Calculated properties

We ran Boltzmann equation in r²SCAN, with B's mass set to 27 on BCuO2 [I-4m2, #119] (temperature: 300, mass of: B, mass: 27.0) and found that its coherence fraction κ_C/(κ_P + κ_C) at room temperature from r2SCAN BTE calculations with one element's mass modified is 0.36 %, its r2SCAN BTE 4ph share of heat-carrying phonon scattering at room temperature with mass substitution on one element is 12.7 %, its phonon mean free path at 50% cumulative lattice thermal conductivity at room temperature (BTE, r2SCAN, one element's mass changed) is 59.5 nm, its r2SCAN phonon thermal conductivity in the a direction at room temperature from Boltzmann transport theory with one element's mass artificially altered is 97.84 W/(m K), its κ_L along b at room temperature (r2SCAN, phonon BTE, modified mass for one element) is 97.84 W/(m K) and its lattice thermal conductivity along the c axis at room temperature (BTE, r2SCAN, one element's mass modified) is 58.73 W/(m K).